Compound, Space group, Functional, a [Å], b lattice parameter [Å], c lattice constant [Å]
Y2TaNbO8, "C2, monoclinic", DFT-r2SCAN, 7.030, 10.98, 5.076